Compound, Symmetry, Theory, Remark, Heat of formation [eV per atom]
ScTiCu₄ZnAl, "P4/mmm, tetragonal", LAK, -, -0.28
Mg3HgSe2Te2, P3m1, MS2, doubtful: it includes the strain energy of another functional's geometry, -0.90